Computed values

Task: estimate the DFT-r2SCAN result for the (211) surface of PdIn2 (Fm-3m).
Answer: work function φ 4.01 eV

Q: What does DFT-r2SCAN give for τ-MnAl (110)?
A: The work function φ is 4.55 eV.

Task: estimate the DFT-r2SCAN result for Ni2PdP (001) (I-4) (no spin).
Answer: work function φ 5.01 eV

Q: What does DFT-r2SCAN give for the (0001) surface of MnRu3 (P63/mmc)?
A: The work function φ is 4.80 eV.

Q: What does DFT-r2SCAN give for Li3CaGa2 (10-1) (C2/m)?
A: The work function φ is 2.87 eV.

Q: What does DFT-r2SCAN give for LiCaGe2 (001) (Pnma)?
A: The work function φ is 3.51 eV.

Q: What does DFT-r2SCAN give for ScMoSi (001) (Pnma)?
A: The work function φ is 3.69 eV.

Q: What does DFT-r2SCAN give for TbPtIn5 (001) (P4/mmm)?
A: The work function φ is 4.20 eV.

Task: estimate the DFT-r2SCAN result for Pt2In3 (11-20) (P-3m1).
Answer: work function φ 4.57 eV

Task: estimate the DFT-r2SCAN result for NaPb2S3 (103) (Immm).
Answer: work function φ 5.02 eV

Task: estimate the DFT-r2SCAN result for the (30-31) surface of YCo3Ni2 (P6/mmm).
Answer: work function φ 3.90 eV

Q: What does DFT-r2SCAN give for EuZnSi (11-24) (P63/mmc)?
A: The work function φ is 3.50 eV.

Task: estimate the DFT-r2SCAN result for Au2ZrAl (100) (Pmmn).
Answer: work function φ 4.55 eV

Task: estimate the DFT-r2SCAN result for Ru5ZnSi4 (0001) (R-3m).
Answer: work function φ 4.31 eV

Q: What does DFT-r2SCAN give for Zr3Zn11 (012) (Immm)?
A: The work function φ is 4.17 eV.

Task: estimate the DFT-r2SCAN result for the (10-14) surface of MnCo3Ge2 (P-3m1).
Answer: work function φ 4.63 eV

Q: What does DFT-r2SCAN give for MnCoAs (101) (Pnma)?
A: The work function φ is 4.17 eV.

Q: What does DFT-r2SCAN give for FeCo6 (0001) (R-3)?
A: The work function φ is 5.09 eV.

Task: estimate the DFT-r2SCAN result for the (010) surface of MnFeAl12 (Amm2).
Answer: work function φ 3.93 eV

Task: estimate the DFT-r2SCAN result for Co3In2Sn2 (010) (Immm).
Answer: work function φ 4.41 eV

Q: What does DFT-r2SCAN give for the (331) surface of BiGaO4 (Cmmm)?
A: The work function φ is 6.16 eV.

Q: What does DFT-r2SCAN give for Ta7Fe6 (01-15) (R-3m)?
A: The work function φ is 4.06 eV.

Task: estimate the DFT-r2SCAN result for NiPd (02-21) (R-3m).
Answer: work function φ 4.70 eV

Task: estimate the DFT-r2SCAN result for the (100) surface of RuTaO4 (I41md).
Answer: work function φ 5.43 eV